compound	symmetry	case	method	remark	result	lab value
BaP2O4H4	Ccce	neutral Ba vacancy, 44-atom cell, from the pure elements	r2SCAN+D3(BJ)	-	defect formation energy 12.05 eV	-
BiSbSe$_2$Te	#160	sheet, 1L	r2SCAN+D3(BJ)	-	valence band maximum below the vacuum level 5.80 eV	-
TaIr	I41/amd	(110) surface, 9.6 Å film	r2SCAN+rVV10	-	work function Φ 3.90 eV	-
cubic perovskite SrFeO$_3$	#221	Mg substitutional on Sr, 1-in-7 replacement	r2SCAN+rVV10	doubtful: it includes the strain energy of another functional's geometry	substitution energy E$_{sub}$ 3.07 eV	-
TaSn$_3$S$_6$Se$_2$	-	neutral S vacancy defect (site 3 of 6) in a sheet, 36 atoms/cell	HSE	doubtful	work function Φ 5.03 eV	-
Ca$_3$Ag$_2$F$_8$	#10	-	GGA-PBEsol	without LO-TO splitting	top zone-centre optical mode 404 cm⁻¹	-
HfV$_3$In$_2$C$_2$	#156	Mo substitutional on vanadium (site 3 of 3), 1-in-12 replacement	GGA-PBEsol	-	substitution energy E$_{sub}$ 0.50 eV	-
BaAuZn$_2$Si(100) surface	#107	film thickness 4.4 Å	r²SCAN	-	work function Φ 2.98 eV	-
Nb$_{10}$CuRh	#12	-	HSE	-	mean atomic volume 17.0 Å³ per atom	-
ScSbO$_4$(001) surface	#14	film thickness 7.9 Å	r2SCAN+D3(BJ)	-	valence band maximum below the vacuum level 7.05 eV	-
Hf$_6$PdRhCo$_2$Cu$_2$Al$_6$	#174	-	GGA-PBEsol	doubtful: the average over energy may be far from the value at the Fermi level itself, and can even change the other way	near-Fermi-level density of states (DOS, window half-width ≈ 0.4 eV) 0.410 states/eV per atom	-
NbO	-	(110) film, about 10 Å thick, with Ta for the outermost Nb	r2SCAN+rVV10	-	work function Φ 3.46 eV	-
HfTaPd6	P63/mmc	neutral Hf vacancy, 48-atom cell	HSE	-	near-Fermi-level density of states (DOS, window half-width ≈ 0.4 eV) 0.239 states/eV per atom	-
hexagonal C40 TiSi$_2$	-	-	PBEsol+DMFT	-	largest long-lived d-shell local moment in the paramagnetic state 0.093 μ_B; largest instantaneous d-shell magnetic moment 1.636 μ_B	-
LaY2Ga6	P-31m	Al substituting for Ga, 1 in 18	SG4	-	near-Fermi-level density of states (DOS, window half-width ≈ 0.4 eV) 0.490 states/eV per atom	-
W$_2$RuPt(100) surface	#139	film thickness 7.8 Å	GGA-PBEsol	doubtful	near-Fermi-level density of states (DOS, window half-width ≈ 0.2 eV) 0.907 states/eV per atom	-
Sc$_4$AsBi$_3$	#65	neutral Bi vacancy defect (site 2 of 2), 32 atoms/cell	BLYP	-	near-Fermi-level density of states (DOS, window half-width ≈ 0.4 eV) 0.349 states/eV per atom	-
Ni2Si	P-62m	(10-10) surface, 11.1 Å film	HSE03	-	calculated bandgap 0.00 eV	bulk Ni2Si (Pnma): band gap = 0 eV (metallic, no gap)
SiO2	P6322	Ir substituting for Si, 1 in 12	HSE	-	calculated gap between the highest occupied and lowest unoccupied levels 2.386 eV; net μ$_{spin}$ per cell 1 μ_B; highest spin magnetic moment among all atomic sites 0.647 μ_B	-
Hf2ZrIn3	Cmmm	(010) surface, 6.6 Å film	SOGGA	-	work function Φ 3.93 eV	-
kesterite copper zinc germanium sulfide	#82	molybdenum substitutional on zinc, substituted fraction x = 1/4	PBEsol+DMFT	-	largest long-lived d-shell local moment in the paramagnetic state 0.130 μ_B; largest instantaneous d-shell magnetic moment 1.503 μ_B	-
CdZn$_2$Se$_3$	#119	neutral Cd vacancy defect, 30 atoms/cell	r²SCAN	-	average outward displacement of the defect's nearest neighbors -0.205 Å; displacement d$_{max}$ of the most displaced host atom 0.227 Å	-
Mg$_2$Pd$_3$Sb	-	(11-20) film, thickness ≈ 9 Å, indices referred to the ordered cell, Li substituted for the outermost Mg	HSE	-	calculated bandgap 0.00 eV	-
Ti$_3$Cu(110) surface	#123	film thickness 8.1 Å	r²SCAN	-	near-Fermi-level density of states (DOS, window half-width ≈ 0.2 eV) 1.317 states/eV per atom	-
TaNb$_2$As(110) surface	#82	film thickness 14.5 Å	PET-OMAD-S (machine-learned potential)	-	specific surface energy 1.84 J/m^2	-
In$_3$Al$_3$PAs$_5$	#146	neutral In vacancy defect, 24 atoms/cell	HSE	doubtful: the moment doesn't fit the electron count, so bands are partly filled on this k-mesh	calculated maximum bandgap in the neighbourhood of the Fermi energy 0.694 eV; calculated gap between the highest occupied and lowest unoccupied levels 0.000 eV; net μ$_{spin}$ per cell 2 μ_B; highest spin magnetic moment among all atomic sites 0.441 μ_B	-
CsYMnBr$_6$(11-20) surface	#149	film thickness 7.0 Å	LDA	-	valence band maximum below the vacuum level 6.56 eV	-
ordered Rb$_2$S$_{0.5}$Se$_{0.5}$(11-20) surface	#166	film thickness 8.3 Å	PBEsol+D3(BJ)	doubtful: it includes the strain energy of another functional's geometry	specific surface energy 0.37 J/m^2	-
TaRh	#11	W substitutional on Ta, 1-in-16 replacement	GGA-PBEsol	-	near-Fermi-level density of states (DOS, window half-width ≈ 0.4 eV) 0.755 states/eV per atom	-
MgBi$_2$O$_6$	#136	Cr substitutional on Mg, 1-in-4 replacement	r²SCAN	doubtful: the moment doesn't fit the electron count, so bands are partly filled on this k-mesh	calculated gap between the highest occupied and lowest unoccupied levels 0.000 eV	-
AgGeSeS$_2$	#12	sheet, 1L	r2SCAN+D3(BJ)	-	work function Φ 5.70 eV	-
CaCu$_2$Si(11-20) surface	#166	film thickness 4.1 Å	GGA-PBEsol	-	near-Fermi-level density of states (DOS, window half-width ≈ 0.2 eV) 0.361 states/eV per atom	-